Calculated properties

reaction of [Cu(H2O)6]²⁺ with C4H5NO4²⁻ in water to give [Cu(C4H5NO4)(H2O)2] and 4 H2O, ligand, in any protonation state: L-aspartate
functional: LC-ωPBE-D3(BJ)/SMD//B3LYP-D4 with no outer waters
remark: the same calculation in ωB97M-V/SMD missed its lab check; the method's mean absolute error on like measurements is 10.4 log units
log10 of the stability constant at 25 °C: 24.9

missing O atom near the interface of Al2O3 with 4H-SiC(0001), 0.8 Å into the amorphous Al2O3 from interface 1, the Si face (0001) of 4H-SiC against Al2O3
functional: TASK
remark: one site in one model; shallow levels aren't counted; includes a wider rearrangement of the stack; a lower structure may be missing
favored charge state with the Fermi energy at the 4H-SiC VBM: 2 e
stable charge q for a Fermi energy at the 4H-SiC conduction-band edge: 0.00 e